Computed values

| Compound | Case | Functional | Remark | Equilibrium trap charge state with E<sub>F</sub> at E<sub>v</sub> of a-HfO<sub>2</sub> [e] | Stable defect charge for the Fermi level at the bottom of the conduction band of amorphous HfO<sub>2</sub> [e] |
|---|---|---|---|---|---|
| O-vacancy defect near the interface of an amorphous HfO<sub>2</sub> film on amorphous SiO<sub>2</sub> | 0.8 angstroms inside the SiO<sub>2</sub> (amorphous) from interface 1 | HSE | one site in one model; shallow levels aren't counted; a nearby site is lower; a lower state of another sort isn't counted | 2 | 0.00 |